When a free-standing (111) film of 5 cation layers cut from monoclinic (P21/c) HfO2 (at -3% biaxial strain, bare) is calculated with r2SCAN+rVV10 (remark: not checked against measurements), the effective CN in cation plane 1, numbered from the surface inward and averaged over both faces is 5.6, the effective CN in cation plane 2, numbered from the surface inward and averaged over both faces is 6.6 and the effective CN in cation plane 3, numbered from the surface inward and averaged over both faces is 6.6.